DFT results

Q: What does r²SCAN+rVV10 give for the Cr(111)/w-AlN(0001)/Cr(111) capacitor in short circuit (8 cation planes thick, bcc Cr strained to fit the film, abrupt single-domain model, planes counted from the interface that the polarization points away from) (remark: not checked against measurements; an electrode reconstructed)?
A: The polar cation–anion offset (out of plane, cation plane no. 1) is 0.59 angstrom, the polar cation–anion offset (out of plane, cation plane no. 2) is 0.60 angstrom, the polar cation–anion offset (out of plane, cation plane no. 3) is 0.59 angstrom, the polar cation–anion offset (out of plane, cation plane no. 4) is 0.59 angstrom, the polar cation–anion offset (out of plane, cation plane no. 5) is 0.59 angstrom and the polar cation–anion offset (out of plane, cation plane no. 6) is 0.59 angstrom.

Q: What does r²SCAN+rVV10 on rescaled rev-vdW-DF2 geometries give for the N-terminated (10-11) surface of epsilon-phase TaN containing one Zn-on-Ta point defect at a depth of 3.7 Å (remark: the same calculation in rev-vdW-DF2 missed its lab check on pure metals)?
A: The substitutional energy of Zn at the Ta site (μ_Zn and μ_Ta from the pure solids) is 3.96 eV.

Q: What does LDA on PBEsol geometries give for Zn randomly substituted for Rh in cubic Rh (metallic rhodium) (#225) (concentration of 5.8 per 100 host sites)?
A: The electronic density of states at the Fermi energy, N(E<sub>F</sub>) is 1.2 states/(eV atom).

Task: estimate the r²SCAN-D4//ωB97X-D3(BJ) result for gaseous AlCl2(iPr-amd) (name: dichloro(N,N'-diisopropylacetamidinato)aluminium) (remark: not checked against measurements; the ion is at best metastable).
Answer: vertical detachment energy (VDE) of the anion 1.19 eV

Q: What does transition-state theory with Eckart tunneling on PBE0-D3(BJ)//ωB97X-D3(BJ) give for the exchange reaction WH<sub>2</sub>Cl<sub>4</sub>(g) + SiH<sub>4</sub>(g) → WH<sub>3</sub>Cl<sub>3</sub>(g) + SiH<sub>3</sub>Cl(g) (remark: not checked against measurements; a lower saddle may exist)?
A: The base-10 logarithm of the limiting high-pressure rate constant k<sub>∞</sub> in cm³ molecule⁻¹ s⁻¹ at 100 °C is -17.5, the base-10 logarithm of the limiting high-pressure rate constant k<sub>∞</sub> in cm³ molecule⁻¹ s⁻¹ at 200 °C is -16.7, the base-10 logarithm of the limiting high-pressure rate constant k<sub>∞</sub> in cm³ molecule⁻¹ s⁻¹ at 300 °C is -16.2 and the base-10 logarithm of the limiting high-pressure rate constant k<sub>∞</sub> in cm³ molecule⁻¹ s⁻¹ at 400 °C is -15.9.

Q: What does B3LYP-D4/C-PCM give for TS2 for Si–N bond cleavage of Si(NH<sub>2</sub>)F<sub>2</sub>–N(SiH<sub>3</sub>)<sub>2</sub> by OH⁻/N(CH<sub>3</sub>)<sub>4</sub>⁺ in water, a cluster model of Si₃N₄ (3 further explicit waters, etchant at 1 mol/L, its parts already together, associative path; at this point: Si-O forms and 2 H transfers)?
A: The internuclear distance of the scissile Si–N bond to the leaving group is 1.778 angstrom, the imaginary frequency (absolute value) is 77 cm⁻¹, the forming Si–O bond distance is 2.895 angstrom and the angle θ between the incipient bond and the bond to the leaving group (LG) is 82 deg.

Q: What does rev-vdW-DF2 give for the SiCl<sub>4</sub>* → SiCl<sub>3</sub>* + Cl* step on Si-terminated t-MoSi<sub>2</sub>(112) at a CO precoverage of 8.1 nm⁻² (simulation cell of 1.24 nm² in the surface plane) (remark: the layer has a lower arrangement that the search missed; the surface itself rearranges; counts from the reactant's rearranged layer; the top may be too high, as its layer is in a higher form than the reactant's; may include a further rebuilding of the surface)?
A: The TS Cl···Si distance (bond cleavage) is 2.13 angstrom, the rigid-slab imaginary frequency at the first-order saddle point, given as a positive number is 120 cm⁻¹, the net atomic Bader charges summed over the adsorbate in the transition state is -0.10 e and the zero-point vibrational energy correction to the forward reaction barrier is -0.02 eV.

Task: estimate the r²SCAN result for orthorhombic antipolar Hf<sub>0.5</sub>Zr<sub>0.5</sub>O<sub>2</sub> (space group No. 61, Pbca) containing germanium on 3.12% and titanium on 3.12% of its cation sites (zero pressure, one Hf<sub>15</sub>Zr<sub>15</sub>GeTiO<sub>64</sub> SQS) (remark: not checked against measurements).
Answer: computed bandgap energy (counting any defect levels) 3.40 eV

Task: estimate the LDA result for antipolar orthorhombic (Pbca) ZrO2 with La on 6.25% of the cation sites and compensating vacancies on 1.56% of the O sites (clamped to the polar phase's (111) plane at +1% biaxial strain, in its own lowest orientation, one quasi-random Zr30La2O63 cell) (remark: not checked against measurements).
Answer: computed bandgap energy (counting any defect levels) 3.55 eV

Q: What does RPBE give for a single Sb adatom on bare TaC(100) (remark: not checked against measurements)?
A: The adsorption energy referenced to the isolated gas-phase atom (negative if bound) is -2.550 eV.

Q: What does harmonic transition-state theory on r²SCAN+rVV10//rev-vdW-DF2 give for the surface step Al(Me-amd)* → Al* + Me-amd* on the mixed Al/Ru-terminated RuAl(110) surface (Me-amd: N,N'-dimethylacetamidinate) (remark: the same calculation in rev-vdW-DF2 missed its lab check on barriers; DFT didn't follow the whole path; the slab's lower magnetic state isn't used)?
A: The base-10 logarithm of the forward reaction rate constant in s⁻¹ at 200 °C is 2.6, the base-10 logarithm of the forward reaction rate constant in s⁻¹ at 300 °C is 3.9, the base-10 logarithm of the forward reaction rate constant in s⁻¹ at 400 °C is 4.8 and the log10 of the reverse rate coefficient in s⁻¹ per surface site at 300 °C, for unit coverages of the reacting species is 8.6.

Q: What does HSE06 ΔSCF on r²SCAN+rVV10 geometries give for a C atom (in C6H17HfN2O; bonded to 3 H and N; one of 2 alike) of the adsorbed product of the step O-Hf(NEtMe)3* + H2O → O-Hf(NEtMe)2(OH)* + HNEtMe (earlier: Hf(NEtMe)4 binds at O-H and loses NEtMe as HNEtMe) on hydroxylated hexagonal La2O3(0001), with 10.0 OH per nm² (coverage 0.83 per nm²) (remark: not checked against measurements; one of several forms of this termination; the surface is metastable, as it has a lower form; the product may have lower forms; a little less sure, as it converged slowly)?
A: The C 1s binding-energy shift relative to gas-phase Hf(NEtMe)4 (C bonded to 3 H and N), averaged over 4 atoms of this kind is -1.48 eV.